First-principles data

Task: estimate the rev-vdW-DF2 result for NO on the (111) surface of iridium.
Answer: shortest N–Ir bond length between adsorbate and surface 2.07 Å and intra-adsorbate N–O bond length 1.21 Å